AlNiTa$_{4}$ (#124)
functional: r²SCAN
states at the Fermi level per eV per atom of its element (Ta 5d): 0.82
states at the Fermi level per eV per atom of its element (Ni 3d): 0.37
states at the Fermi level per eV per atom of its element (Al 3p): 0.084